First-principles data

When VP₄ (C2/c) is calculated with DFT (r2SCAN), the computed band gap is 0.3 eV.
We ran r²SCAN+rVV10 on CdPbBi₂ (R3̄m) and found that its computed band gap is 0.0 eV.
We ran DFT (r2SCAN) on PaZr (Pnma) and found that its computed band gap is 0.0 eV.
When Na₂AgSbS₃ (P2₁/m) is calculated with DD-r²SCANH with spin-orbit coupling, the computed band gap is 3.3 eV.
We ran DFT (r2SCAN) on Ni₂PtCuN (P4/mmm) and found that its computed band gap is 0.0 eV.
We ran hybrid DFT (HSE06) on NbWO₅(OH) (P1) and found that its computed band gap is 3.4 eV.
We ran GW (G0W0@r²SCAN) on CsPb₂Ta₃O₁₀ (P4/mmm) (start: r²SCAN) and found that its computed band gap is 3.5 eV.
When CaTaN2 (P63/mmc) is calculated with DFT (r2SCAN), the computed band gap is 0.0 eV.
When Li₂CuAl (P4₂/mmc) is calculated with r²SCAN+rVV10, the computed band gap is 0.0 eV.
We ran hybrid DFT (HSE06) on Hg₃As₂O₂F₈ (P1̄) and found that its computed band gap is 0.9 eV.
We ran G0W0 with spin-orbit coupling on InOBr (Pmmn) and found that its computed band gap is 4.1 eV.
When In₄SiF₈ (P1̄) is calculated with hybrid DFT (HSE06), the computed band gap is 0.2 eV.
When NaLi₂Cl₃ (Cmc2₁) is calculated with hybrid DFT (HSE06), the computed band gap is 6.7 eV.
When RaZrO₃ (Pm3̄m) is calculated with DD-r²SCANH with spin-orbit coupling, the computed band gap is 5.5 eV.
We ran hybrid DFT (HSE06) on GeSi₂O₆ (C2) and found that its computed band gap is 6.8 eV.
When KLaO₂ (R3̄m) is calculated with DFT (r2SCAN), the computed band gap is 4.2 eV.